ordered Al0.75Ga0.25P0.25Sb0.75 in Pm was studied in HSE06 (remark: doubtful: it includes the strain energy of another functional's geometry), where its E_form equals -0.30 eV/atom. Within PBEsol, La substituting for Nb in Nb3Se4 in P63/m (1 in 12) is found to have an electronic DOS in a window of about ±0.4 eV centered on the Fermi energy of 0.413 states/eV per atom. YNi2B2C (100) in I4/mmm (film 5.3 angstroms in thickness) was studied in r2SCAN, where its E_surf equals 2.37 J m⁻². Within WC, InAl2Sb3 (010) in Cc (film 13.3 angstroms in thickness) is found to have a valence band maximum below the vacuum level of 4.66 eV.